Calculated properties

Compound & System & Method & Remark & Result \\
\hline
a-HfO₂ with a surface OH coverage of 6.7 per nm² & reaction O-H* + HfCp(NMe2)3 → O-Hf(C5H5)(NMe2)2* + HNMe2 (HfCp(NMe2)3 = (cyclopentadienyl)tris(dimethylamido)hafnium) at a full inhibitor layer of pivalic acid (bound by tBuCOOH + OH* → C5H9O2* + H2O; 3.3 per nm²), slab cell with a surface area of 1.19 nm² & r2SCAN+rVV10 & not checked against measurements; a surface atom is drawn up, over an unknown barrier; an unconfirmed saddle; one patch of a glass that a learned potential made & transition-state energy relative to the separated reactants 2.05 eV; barrier height measured from the adsorbed state 2.71 eV; shift of the transition-state energy by the inhibitor, inhibited less uninhibited surface, each at its best site 3.78 eV \\
a-SiO₂ with a surface OH coverage of 4.1 per nm² & reaction O-H* + Ru(EtCp)(dmpd) → O-Ru(EtCp)* + Hdmpd (Ru(EtCp)(dmpd) = (2,4-dimethylpentadienyl)(ethylcyclopentadienyl)ruthenium) at a full inhibitor layer of bis(dimethylamino)dimethylsilane (bound by SiMe2(NMe2)2 + H* → SiC4H12N* + C2H7N; 2.1 per nm²), less one molecule per cell,, slab cell with a surface area of 1.45 nm² & r2SCAN+rVV10 & not checked against measurements; from a constrained structure, not a true saddle; one patch of a glass that a learned potential made; the reference layer relaxed to a lower form; the slab has a lower form & transition-state energy relative to the separated reactants 0.36 eV; barrier height measured from the adsorbed state 1.23 eV; shift of the transition-state energy by the inhibitor, inhibited less uninhibited surface, each at its best site 0.92 eV \\
bare molybdenum(110) & reaction MoOCl4 → MoCl4* + O* at a full inhibitor layer of aniline (bound by aniline → C6H6N* + ½ H2; 2.6 per nm²), slab cell with a surface area of 1.54 nm² & r2SCAN+rVV10 & not checked against measurements; from a constrained structure, not a true saddle & transition-state energy relative to the separated reactants -1.28 eV; shift of the transition-state energy by the inhibitor, inhibited less uninhibited surface, each at its best site 5.00 eV \\
bare Ru(0001) & reaction Hf(NEtMe)4 → Hf(NEtMe)3* + NEtMe* (Hf(NEtMe)4 = tetrakis(ethylmethylamido)hafnium) at a full inhibitor layer of trimethoxy(propyl)silane (bound by Si(nPr)(OMe)3 → SiC6H15O3* + ½ H2; 1.9 per nm²), 1.57 nm² cell & r2SCAN+rVV10 & not checked against measurements; the inhibitors move aside, over an unknown barrier & transition-state energy relative to the separated reactants 1.62 eV; barrier height measured from the adsorbed state 2.53 eV; shift of the transition-state energy by the inhibitor, inhibited less uninhibited surface, each at its best site 4.71 eV; energy change of reaction from isolated reactants to adsorbed products -0.03 eV \\
organosilicate glass (SiCOH) with two methyl groups to three Si (modelled as Si27C18O45H54) & reaction Si-O + HBr → Si-Br + H-O of one molecule with one Si-O bond, at one 1.62 Å bond picked as typical, with the attacked Si bonded to 3 O and 1 C, and the leaving O to 2 Si at an angle of 150° to the bond & PBE0-D3(BJ) on r2SCAN+rVV10 geometries & barely checked against measurements; the glass is a bond-switching model; probably about 0.2 eV too low, to judge by coupled cluster on molecules & energy of the activated complex relative to the free gas and the bare glass 1.32 eV; ΔE‡ relative to the molecule's lowest minimum beside the bond 1.58 eV \\
amorphous Si₃N₄ surface with 4.3 NH₂ nm⁻² and 4.3 NH nm⁻² & reaction N-H* + Mo(MeCp)(CO)2(NO) → N-Mo(CO)2(NO)* + MeCpH (Mo(MeCp)(CO)2(NO) = dicarbonyl(methylcyclopentadienyl)(nitrosyl)molybdenum) at a full inhibitor layer of acetylacetone (enol) (bound by Hacac + NH2* → C5H7O2* + NH3; 3.4 per nm²), less one molecule per cell,, slab cell with a surface area of 1.16 nm² & r2SCAN+rVV10 & not checked against measurements; an unconfirmed saddle; its edge-sharing tetrahedra may be unusually reactive; one patch of a glass that a learned potential made; the slab has a lower form & transition-state energy relative to the separated reactants 1.67 eV; barrier height measured from the adsorbed state 2.49 eV; shift of the transition-state energy by the inhibitor, inhibited less uninhibited surface, each at its best site 1.05 eV \\
a-Al₂O₃ with a surface OH coverage of 7.2 per nm² & reaction GeCl4 → GeCl3* + Cl*, slab cell with a surface area of 1.11 nm² & r2SCAN+rVV10 & this method missed its lab check on barriers; a lower path may exist; one patch of a glass that a learned potential made; the saddle may be that of another motion; the slab has a lower form & transition-state energy relative to the separated reactants -0.07 eV \\
β-Ga₂O₃ (010), clean surface & ligand transfer O* + NbF5 → O-NbF4* + F*, which hands F to a top Ga atom (originally bonded to 3 O), A = 1.37 nm² per surface cell & rev-vdW-DF2//r2SCAN+rVV10 & not checked against measurements; a higher saddle may lie on the way; the saddle may be that of another motion; the surface is metastable, as it has a lower form & transition-state energy relative to the separated reactants -2.72 eV; Eb,rev 1.00 eV \\